Calculated properties

Compound; Space group; Theory; Result
Be2GeSiN4; Pmn21; Boltzmann equation in r2SCAN; "relative coherence contribution to the lattice thermal conductivity at 300 K (BTE, r2SCAN) 0.00 %; κ_L anisotropy (max/min) at 300 K from the r²SCAN phonon BTE 1.33; 300 K lattice thermal conductivity (LTC) in the lowest-κ direction from r2SCAN Boltzmann transport calculations 69.80 W m⁻¹ K⁻¹; mean fractional phonon linewidth at T = 300 K from r²SCAN Boltzmann transport calculations 0.20 %; average lattice thermal conductivity at 300 K (r2SCAN) 82.3 W m⁻¹ K⁻¹"
LBGO stillwellite; P31; Boltzmann equation in r2SCAN; "relative coherence contribution to the lattice thermal conductivity at 300 K (BTE, r2SCAN) 13.77 %; κ_L anisotropy (max/min) at 300 K from the r²SCAN phonon BTE 1.82; 300 K lattice thermal conductivity (LTC) in the lowest-κ direction from r2SCAN Boltzmann transport calculations 2.66 W m⁻¹ K⁻¹; mean fractional phonon linewidth at T = 300 K from r²SCAN Boltzmann transport calculations 2.05 %; direction-averaged lattice contribution to the thermal conductivity at 300 K from Boltzmann transport theory at the r2SCAN level 3.38 W m⁻¹ K⁻¹"
Be2SiO4; Pmn21; Boltzmann equation in r2SCAN; "relative coherence contribution to the lattice thermal conductivity at 300 K (BTE, r2SCAN) 0.43 %; κ_L anisotropy (max/min) at 300 K from the r²SCAN phonon BTE 1.50; lowest directional κ_L at 300 K (r2SCAN) 57.9 W m⁻¹ K⁻¹; mean fractional phonon linewidth at T = 300 K from r²SCAN Boltzmann transport calculations 0.39 %; direction-averaged lattice contribution to the thermal conductivity at 300 K from Boltzmann transport theory at the r2SCAN level 71.81 W m⁻¹ K⁻¹"
Y2VO4(AsO4); I-4m2; Boltzmann equation in r2SCAN; "relative coherence contribution to the lattice thermal conductivity at 300 K (BTE, r2SCAN) 4.23 %; κ_L anisotropy (max/min) at 300 K from the r²SCAN phonon BTE 1.40; 300 K lattice thermal conductivity (LTC) in the lowest-κ direction from r2SCAN Boltzmann transport calculations 8.47 W m⁻¹ K⁻¹; mean fractional phonon linewidth at T = 300 K from r²SCAN Boltzmann transport calculations 1.63 %; average lattice thermal conductivity at 300 K (r2SCAN) 9.6 W m⁻¹ K⁻¹"